When gaseous SeCl(NHtBu) (name: (tert-butylamido)chloroselenium) is calculated with B2GP-PLYP-D3(BJ)//ωB97X-D3(BJ) (remark: not checked against measurements), the vertical ionization energy is 8.59 eV, the adiabatic electron affinity (the anion is in loosely held pieces) is 1.86 eV and the anion vertical detachment energy (the anion is in loosely held pieces) is 4.30 eV. We ran HISS on zirconium on the hafnium site complexed with zirconium on the hafnium site in monoclinic hafnium oxide [P2_1/c] (total magnetic moment 0 μB for q = 0 and 1 μB for q = -1) (remark: from an extrapolated curve; such values missed their lab check) and found that its relaxation energy (charge -1, from the geometry of charge 0) is 0.79 eV and its Huang Rhys factor (charge -1, from the geometry of charge 0) is 17. We ran r2SCAN+rVV10 on the band of the umbrella of CH3 bonded to C (one mode per cell) at the reacting site after the step O-H* + ZnEt2 → O-ZnEt* + C2H6 on amorphous InGaZnO4 with 6.9 OH/nm² (cell covering 1.2 square nanometres) (remark: such values missed their lab check in r2SCAN+rVV10; one small patch, and a learned potential made the glass; noisy force constants; the product may have lower forms) and found that its harmonic wavenumber is 1392 cm-1. When the recoil ejection of F from the surface of initially clean Mo(100) with 1.3 F atoms added per nm² (T = 0 K, cell area A = 0.79 nm², E_recoil = 5.767 eV, outward and ⊥ surface, outermost F bound to 2 substrate Mo atoms, single trajectory) is calculated with r2SCAN molecular dynamics (remark: the fragment may still share charge with the slab where its flight was stopped), the greatest force pulling the F back is 2.68 eV/Å, the rise of the F at the greatest force is 0.54 Å, the angle of its flight from the normal (as the F comes clear) is 0 degrees, the kinetic energy of its lateral motion (as the F comes clear) is 0.00 eV, the kinetic energy of the slab (as the F comes clear) is 0.04 eV and the largest displacement in the slab (as the F comes clear) is 0.06 Å. When the second transition state in the aqueous cleavage of the Si-Ge bond of SiH2-Ge on an edge of a ten-atom cage cut from silicon and capped with H, as on a (100) face, with Si elsewhere (a cluster model of SiGe) by OH⁻ (3 further explicit waters, etchant at 1 mol/L, direct path with no adduct; at this point: H transfer) is calculated with ωB97M-V/SMD//B3LYP-D4, the intrinsic atomic orbital charge on the central Si is 0.88 e and the intrinsic atomic orbital charge on the leaving Ge is -0.26 e. When antipolar orthorhombic (Pbca) Hf0.5Zr0.5O2 with Al on 6.25% of the cation sites and H on 3.12% of the anion sites (stress-free, one quasi-random Hf15Zr15Al2O62H2 cell) is calculated with r2SCAN+rVV10 (remark: not checked against measurements), the shortest edge of the pseudocubic cell is 4.994 Å, the middle edge of the pseudocubic cell is 5.028 Å and the longest edge of the pseudocubic cell is 5.206 Å. We ran LAK on r2SCAN geometries on an O atom (bonded to 2 Ga and 1 Zn; 3.50 Å from the defect) at an O vacancy (charge +2; the missing O was bonded to 4 Zn; nearest metals Zn at 1.8 Å, Zn at 2.1 Å, Zn at 2.4 Å, Zn at 2.5 Å and Ga at 3.0 Å) in amorphous oxide of Ga and Zn in the atomic ratio 1:1 (remark: such values missed their lab check; a learned potential made the glass) and found that its quadrupole coupling C_Q of ¹⁷O is 4.24 MHz. When Ge on Ga's site next to Mn on Ga's site in wurtzite GaN [P63mc] (charge +1, spin 2, about C1 symmetry, nucleus: Mn with 4 N at 1.92 to 2.08 Å, part of the defect and with the most spin) is calculated with r2SCAN on HSE06 geometries, the net spin on the atom (in its Voronoi cell) is 3.727 electrons. We ran r2SCAN+rVV10 on single Sr atom on freestanding monolayer 1H-MoSe2 with an O_Se substitutional defect in the upper face (remark: this method missed its lab check) and found that its binding energy (at its deepest site, against the free atom, positive if bound) is 2.66 eV, its energy relative to the free atom (at the transition state for passing through) is 2.86 eV, its energy relative to bulk Sr (at its deepest site) is -0.68 eV, its energy relative to bulk Sr (at the transition state for passing through) is 4.84 eV, its energy relative to an adatom on the pristine sheet (at its deepest site) is -1.20 eV and its energy relative to an adatom on the pristine sheet (at the transition state for passing through) is 4.32 eV. When the reaction Sc(NH3)* + NH3(g) → Sc(NH3)2* at a top Sc atom (originally bonded to 6 F) on ScF3(100) (6-fold coordinated site) (simulation cell with a 1.62 nm² cross-section parallel to the surface) is calculated with RPBE//r2SCAN+rVV10 (remark: not checked against measurements; a state may be metastable), the reaction energy of the ligand's uptake is 0.56 eV. When copper on the yttrium site in C-type yttrium oxide (charge 0, spin 1, on the Y site with 6 O at a mean 2.28 Å, about S6 symmetry, nucleus: O with 1 Cu at 2.13 Å and 3 Y at 2.28 to 2.32 Å, 2.13 Å from the atom with the most spin, mean of 6 alike) is calculated with HSE06, the net p spin on the atom (in its PAW sphere) is 0.140 electrons. When the etch step (*Si)3Si(OH) + HF(g) + HF(g) → (*Si)2SiF(OH) + *SiH + HF(g) (HF breaking the Si-Si back bond, with a second HF as the proton's relay) on OH-Si(111) (every atop Si site bearing one OH) (computational cell spanning 1.15 nm² in the surface plane) is calculated with HSE06-D3(BJ)//r2SCAN+rVV10 (remark: its k-points omit Γ, so the gap may be too wide), the calculated gap of the thin slab with its surface states (before the step) is 1.74 eV, the highest occupied level of the slab (before the step, relative to vacuum) is -4.91 eV, the lowest unoccupied level of the slab (before the step, relative to vacuum) is -3.17 eV, the calculated gap of the thin slab with its surface states (after the step, with any gaseous product gone) is 1.82 eV, the highest occupied level of the slab (after the step, with any gaseous product gone, relative to vacuum) is -5.28 eV and the lowest unoccupied level of the slab (after the step, with any gaseous product gone, relative to vacuum) is -3.46 eV. When a phosphorus vacancy complexed with carbon on the phosphorus site in ZB indium phosphide (charge 0, C1 symmetry, local vibrational mode: the 2nd highest of 3) is calculated with HSE06 at r2SCAN's lattice, the harmonic wavenumber (64-site cell, one k-point) is 540 cm-1. When Nb substituting for one Si atom at a depth of 3.2 Å in Si-terminated Mo3Si(110) is calculated with RPBE on rescaled rev-vdW-DF2 geometries (remark: the same calculation in rev-vdW-DF2 missed its lab check on pure metals), the substitution energy (Nb taken from solid Nb, Si returned to solid Si) is 1.89 eV. When the etch step (*N)2SiF2 + FNO(g) → (*N)SiF3 + *N(NO) (FNO breaking the Si-N back bond; once the site has reacted with 1 HF; the site also has a dative bond to *NH2) on (0001) surface of β-Si3N4 terminated by F (6.0 nm⁻²) and NH (6.0 nm⁻²) (computational cell spanning 1.50 nm² in the surface plane) is calculated with HSE06-D3(BJ)//r2SCAN+rVV10 (remark: not checked against measurements), the adsorption energy before reaction (negative if bound) is -0.24 eV and the reaction energy (from the separated reactants to the product) is 0.26 eV. When O3 adsorbed on (211)-oriented rhodium after prior adsorption of 1.7 C₅H₅ groups per nm² (1.78 nm² of surface per periodic cell) is calculated with rev-vdW-DF2 (remark: this method missed its lab check on clean surfaces; an adsorbed state may be short-lived; it may split as it lands; the search may have missed a lower arrangement of the layer), the adsorption energy (negative if bound) is -3.25 eV.